Within LDA, MgZn3Pt6Si2 (R3m) (remark: doubtful: it includes the strain energy of another functional's geometry) is found to have a mixing energy relative to Mg₂Pt₃Si and Zn₂Pt₃Si in the R3̄m structure of -6.505 meV atom⁻¹.
The neutral W_Mo defect in cubic MoW₇ (Im3̄m) (32 atoms per supercell) was studied in PBEsol+DMFT, where its largest paramagnetic-state d-shell local moment at long times equals 0.092 Bohr magnetons and its maximum instantaneous local moment of a d shell equals 1.714 Bohr magnetons.
The neutral v_Ni defect (site 2 of 2) in trigonal In₅AgNi₂Pd₂ (P3m1) (30-atom supercell, referenced to the pure elements) was studied in PBEsol, where its ΔE_f equals 0.45 eV.
hexagonal ZrHf₅O₆ (P6̄) was studied in PBEsol, where its DOS near E_F (about ±0.4 eV) equals 0.064 states/eV per atom, its G_VRH equals 133.5 GPa, its isotropic Young's modulus in the Voigt–Reuss–Hill (VRH) scheme equals 334.1 GPa, its largest normal-mode wavenumber at the simulation cell's Brillouin-zone center equals 550.2 cm⁻¹, its mixing energy relative to ZrO and HfO in the P6̄2m structure equals -3.598 meV atom⁻¹ and its ν_H equals 0.251.
Within CHGNet 0.3.0+D3(BJ) (machine-learned potential), monoclinic Ni₄CaSrF₁₂ (C2/m) is found to have a compression modulus of 56 GPa.
the tetragonal Pd₂Sc₂Ca (100) surface (P4/mbm) (3.9 Å thick film) was studied in r2SCAN+SOC (remark: doubtful: it includes the strain energy of another functional's geometry), where its γ_surf equals 1.23 J/m2.
Within r2SCAN, the (11-20) surface of V2CSn MAX phase (P63/mmc) (6.2 Å film) is found to have a DOS near E_F (about ±0.2 eV) of 0.806 states/eV per atom.
The Mn_Cd defect in tetragonal CdSiP₂ (I4̄2d) (1 in every 10 substituted) was studied in HSE06, where its a equals 5.685 Å, its c equals 10.46 Å, its ⟨d_NN⟩ (dopant site, 4-fold coordination) equals 2.497 Å and its relative variation of the volume per atom equals -0.510 %.